| Compound | Case | Theory | Remark | Mean Born effective charge of Bi along a [e] | Mean Born effective charge of Bi along b [e] | Mean Born effective charge of Bi along c [e] | Mean Born effective charge of Ti along a [e] | Mean Born effective charge of Ti along b [e] | Mean Born effective charge of Ti along c [e] |
|---|---|---|---|---|---|---|---|---|---|
| (Bi, Na) co-doped SrTiO₃ perovskite (1 Bi and 1 Na on Sr sites per 4 f.u.) | Pm-symmetry configuration, lowest in energy of those found, stress σ = 0, pseudocubic directions with c ≥ b ≥ a | PBEsol on r2SCAN+rVV10 geometries | not checked against measurements | 4.30 | 4.73 | 4.30 | 6.43 | 6.39 | 5.67 |